Computed values

formula  symmetry  case  functional  remark  result
C₂H₂AgClN₂S₂(001)  P2₁2₁2₁  top layer H, then N, from the bulk band edges  HSE  -  VBM depth below vacuum 6.62 eV
lithium hexafluoroantimonate  R-3  lithium self-interstitial  r2SCAN with HSE06 band edges  further charges may be stable  ZPL position for hole capture by a center of charge 0 6.48 eV; Franck–Condon relaxation energy on hole trapping by the 0 charge state 2.01 eV; avg. phonon energy (h⁺ capture at q = 0) 62 meV; Huang–Rhys factor (lower bound) for hole capture in the 0 charge state 32.4; classical nonradiative hole-trapping barrier (defect charge 0 before capture) 2.47 eV; PL peak position for radiative hole capture by the 0 charge state 4.46 eV
BeSeO₃·H₂O  P2₁2₁2₁  substitutional copper impurity at the beryllium site  r2SCAN with HSE06 band edges  -  number of unpaired electrons in the +1 charge state 2; number of unpaired electrons in the 0 charge state 1; number of unpaired electrons in the -1 charge state 0.00; number of unpaired electrons in the -2 charge state 1; number of unpaired electrons in the -3 charge state 0.00
La2Pd2O5  P42/m  Pd vacancy  HSE  further charges may be stable  (-1/-2) CTL above the VBM 0.75 eV; (-1/-2) CTL below the CBM 2.12 eV